Computed values

Formula, Space group, Case, Functional, Remark, Result
silicon monotelluride (SiTe), "R3m, rhombohedral", -, r2SCAN+D4, -, exfoliation energy 22.8 meV/Å²; exfoliation energy without dispersion correction 11.1 meV/Å²
YAgSi, "P-62m, hexagonal", -, DFT-r2SCAN, -, cell volume per atom 20.0 Å^3/atom
Sm3Cu4Ge4, "Immm, orthorhombic", -, DFT-r2SCAN, 4f moments left out, magnetic moment 0.00 μ_B/atom
ZrPS, "Immm, orthorhombic", -, DFT-PBE, -, crystal density 4.72 g cm⁻³; decomposition energy (negative if stable) -23 meV per atom; atomisation energy per atom 5.56 eV/atom; total DOS at the Fermi energy 0.16 per eV per atom
tribarium silicate (Ba3SiO5), "I4/mcm, tetragonal", -, DFT-r2SCAN, -, magnetic moment 0.00 μ_B/atom
BaPd2Si(110) surface, "Pnma, orthorhombic", -, DFT-r2SCAN, perhaps lowered by a distortion, γ_surf 0.44 J/m²
SrHgO2, "R-3m, rhombohedral", Na substituting for Sr, "r2SCAN, against HSE06's band edges", -, dopant acceptor level above the VBM 0.85 eV; deepest defect level measured from the nearest band edge 0.85 eV
WC/HfO2 (2.8 nm)/SiO2 (0.4 nm) gate stack with 1 N in the oxygen plane and 2 Pt plus 1 Ru in the contact plane, -, -, LDA, -, "gate threshold voltage 0.153 V; log₁₀ of the gate dielectric leakage -5.96 A/cm²; channel sheet carrier density 9.25 10¹²/cm²; effective work function of the gate electrode (Φm,eff) 4.36 eV; work of separation per unit area 3.74 J/m²"
"negatively charged NV defect in cubic SiC with tin in the cap position at a strain of (−2%, −2%, +2%)", -, -, r2SCAN with broken-symmetry determinants, -, ES − ET 0.19 eV
AcPtSn(0001) surface, "P63/mmc, hexagonal", -, r2SCAN+rVV10, -, work function Φ 2.12 eV
BaLu11Ir12(001) surface, "P4/mmm, tetragonal", -, DFT-r2SCAN, -, γ_surf 0.42 J/m²
Sr2MgH6, P-3m1, "element: H, temperature: 600, vacancies: 2", "PET-MAD corrected by r2SCAN, by classical dynamics", -, "log₁₀ D*(H) (value or upper bound, 600 K, 2% H vacancies, MD with a DFT-corrected MLIP) -5.72 cm²/s; log₁₀ of the 600 K H ionic conductivity σ (H vacancy fraction 2%, may be an upper limit) -0.31 log₁₀ of S/cm; activation energy of hydrogen self-diffusion with 2% vacancies on the hydrogen sublattice from molecular dynamics with a DFT-corrected interatomic potential 0.20 eV"